Computed values

crystal; space group; method; remark; compression modulus [GPa]
Ba2RhAuN; P4/mmm; HSE06; -; 63
CsAuS2; P4/mbm; LDA; -; 34
BaMo2F8; Immm; SevenNet-l3i5 (machine-learned potential); not the ground state; 41
RuRhTe4; P21/c; PBEsol; -; 121
aluminium monotelluride (AlTe); Fm-3m; PBEsol; -; 59
Ti2ZrNi4Si4; Immm; PBEsol; -; 189
Sr4TiRuO8; Cmmm; SevenNet-l3i5 (machine-learned potential); -; 125
Sr2Cu2HfSe5; C2/m; PET-OMat-S (machine-learned potential); -; 46
Fe3Pt6Mn2Ni; C2/m; r2SCAN; not the ground state; 204
Cs2HfBr4ClI; I4mm; PET-OMat-S+D3(BJ) (machine-learned potential); -; 11
NaSr2O6I; Fm-3m; LDA; -; 106
IrNi5; P-62m; PBEsol; -; 246